Simulation summary

## cristobalite-type boron arsenate, biaxially strained by +1% in the (001) plane
DFT-r2SCAN results
E(ε) − E(0): 0.233 meV atom⁻¹
mean in-plane stress (negative in compression): 0.705 GPa

## zinc blende aluminium phosphide, uniaxial ε_[111] = +2%, ε_⊥ = 0
GFN1-xTB (tight binding) results
E(ε) − E(0): 3.404 meV atom⁻¹
axial stress under uniaxial loading (tensile positive): 2.504 GPa

## NiAs-type SnCu (P63/mmc, no. 194), biaxially strained by -1.2% in the (0001) plane
SevenNet-l3i5 (machine-learned potential) results
E(ε) − E(0): 1.827 meV atom⁻¹
mean in-plane stress (negative in compression): -1.267 GPa

## Pt2Si (diplatinum silicide) (I4/mmm, no. 139), strained +3.38% in shear between [100] and [001]
SevenNet-l3i5 (machine-learned potential) results
remark: doubtful: this method may have relaxed the cell to another structure than the given one
E(ε) − E(0): 1.645 meV atom⁻¹
τ: 0.999 GPa

## inverse perovskite barium lithium fluoride, uniaxial strain ∥ [001]: +3%
WC results
E(ε) − E(0): 3.569 meV atom⁻¹
axial stress under uniaxial loading (tensile positive): 3.320 GPa

## cubic indium(III) phosphide (F-43m, no. 216), -1.5% biaxial strain parallel to (001), zero out-of-plane strain
PET-MAD-S 1.6 (machine-learned potential) results
E(ε) − E(0): 5.275 meV atom⁻¹
mean in-plane stress (negative in compression): -2.254 GPa

## B2NAs (P-4m2, no. 115), uniaxial ε_[110] = +3%, ε_⊥ = 0
revPBE results
E(ε) − E(0): 9.678 meV atom⁻¹
axial stress under uniaxial loading (tensile positive): 10.55 GPa

## GaBAsSb (R3m, no. 160), biaxially strained by +0.8% in the (0001) plane
DFT (LDA) results
E(ε) − E(0): 1.608 meV atom⁻¹
mean in-plane stress (negative in compression): 1.608 GPa

## rock salt barium sulphide (Fm-3m, no. 225), biaxially strained by -2% in the (001) plane
PET-OMAD-S (machine-learned potential) results
E(ε) − E(0): 9.445 meV atom⁻¹
mean in-plane stress (negative in compression): -2.508 GPa

## B1 cadmium(II) oxide, biaxially strained by -0.75% in the (111) plane
SevenNet-0 (machine-learned potential) results
E(ε) − E(0): 0.921 meV atom⁻¹
mean in-plane stress (negative in compression): -1.444 GPa

## MAX-phase Ti2CGe, biaxially strained by +3% in the (0001) plane
MACE-MPA-0 (machine-learned potential) results
E(ε) − E(0): 22.19 meV atom⁻¹
mean in-plane stress (negative in compression): 8.319 GPa

## β-elemental tin (I41/amd, no. 141), biaxially strained by +1.6% in the (001) plane
PBE+D3(BJ) results
remark: doubtful
E(ε) − E(0): 3.249 meV atom⁻¹

## alpha-germanium monotelluride (R3m, no. 160), biaxially strained by -0.75% in the (0001) plane
DFT-r2SCAN results
E(ε) − E(0): 0.957 meV atom⁻¹
mean in-plane stress (negative in compression): -0.717 GPa

## ZnO (F-43m), +1.5% biaxial strain in the (001) plane
Tersoff (force field) results
E(ε) − E(0): 2.156 meV atom⁻¹
mean in-plane stress (negative in compression): 1.731 GPa

## MgHgS2 (P-4m2, no. 115), biaxially strained by +1% in the (001) plane
SevenNet-l3i5 (machine-learned potential) results
E(ε) − E(0): 0.660 meV atom⁻¹
mean in-plane stress (negative in compression): 0.421 GPa

## LaAuGe (P63mc, no. 186), biaxially strained by +1.5% in the (0001) plane
DFT-PBEsol results
E(ε) − E(0): 4.859 meV atom⁻¹
mean in-plane stress (negative in compression): 2.352 GPa

## rutile germanium oxide (P42/mnm, no. 136), biaxially strained by +1% in the (001) plane
rigid-ion Morse (force field) results
E(ε) − E(0): 2.828 meV atom⁻¹
mean in-plane stress (negative in compression): 4.701 GPa

## zinc-blende ZnSe (F-43m), +1% biaxial strain in the (110) plane
PET-MAD-S 1.6 (machine-learned potential) results
E(ε) − E(0): 1.760 meV atom⁻¹
mean in-plane stress (negative in compression): 1.198 GPa

## rock-salt CaSe (Fm-3m), +3% uniaxial strain along [001], other dimensions held
DFT-PBE results
E(ε) − E(0): 6.918 meV atom⁻¹
axial stress under uniaxial loading (tensile positive): 2.639 GPa

## C54-titanium disilicide, biaxially strained by -2% in the (001) plane
MACE-MPA-0 (machine-learned potential) results
E(ε) − E(0): 9.935 meV atom⁻¹
mean in-plane stress (negative in compression): -6.029 GPa

## NaCl-type lithium iodide, uniaxial strain ∥ [001]: +2%
MACE-MPA-0 (machine-learned potential) results
E(ε) − E(0): 0.689 meV atom⁻¹
axial stress under uniaxial loading (tensile positive): 0.384 GPa

## CaMg2N2 (P-3m1), -2.4% biaxial strain in the (0001) plane, other dimensions held
PET-OMat-S+D3(BJ) (machine-learned potential) results
E(ε) − E(0): 14.50 meV atom⁻¹
mean in-plane stress (negative in compression): -7.936 GPa

## B3 aluminium arsenide, uniaxial strain ∥ [111]: +2.25%
DFT-PBE results
E(ε) − E(0): 4.505 meV atom⁻¹
axial stress under uniaxial loading (tensile positive): 2.727 GPa

## MgZnO2 (P-6m2), +2% biaxial strain in the (0001) plane, other dimensions held
PET-MAD-S 1.6 (machine-learned potential) results
E(ε) − E(0): 8.658 meV atom⁻¹
mean in-plane stress (negative in compression): 5.916 GPa